DFT results

## foordite (Nb2SnO6), (001) facet, 11.1 Å thick
HSE06 hybrid DFT results
E_surf: 0.62 J/m^2

## AgAt [F-43m], (110) surface, 11.7 Å film
r2SCAN meta-GGA results
E_surf: 0.10 J/m^2